DFT (r2SCAN) predicts that Zr2Mo in C2/m has a mean distance between the zirconium site and the 14 closest atoms of 3.197 Å.